Compound	Space group	Case	Theory	Work function φ [eV]	expt.
VGeSb(100) slab	#129	9.0 Å slab	LDA	4.69	-
Co2Pt2NiAl	-	(110) film, about 8 Å thick, with Ti for the outermost Al	PBEsol	4.86	-
Mg₂TiAu₃(101) slab	#123	12.0 Å slab	PBEsol	4.04	-
Hf₄ZrSTe₉	#8	sheet, 1L	rVV10	4.92	-
Y₅PtZn₄(110) slab	#123	10.0 Å slab	LDA	2.92	-
TiAu	-	(100) film, ca. 14 Å thick	SOGGA	4.49	-
Nb₃WMo₆(100) slab	#11	15.0 Å slab	HSE06	3.53	-
V₅Ru₂Fe(100) slab	#139	8.3 Å slab	HISS	4.86	-
SrMgZnGe₂(100) slab	#119	8.8 Å slab	r2SCAN	3.29	-
Rh₃Sn(100) slab	#139	5.9 Å slab	SCAN+rVV10	4.81	-
RuRh	P-3m1	(10-11) surface, 9.0 Å film	PBEsol	4.79	-
AlB2-type CrB₂(101̄1) slab	-	9.6 Å slab	PBEsol	5.18	CrB2 (P6/mmm): work function = 3.36 eV
Sc₄ZrAg₅(101) slab	#123	9.9 Å slab	SCAN+rVV10	3.64	-
TiPt₅(100) slab	#65	7.7 Å slab	HISS	5.16	-
YCo₂Si₂(100) slab	#139	3.8 Å slab	r2SCAN	4.22	-
YCo₂Ge₂(100) slab	#129	6.0 Å slab	SG4	3.97	-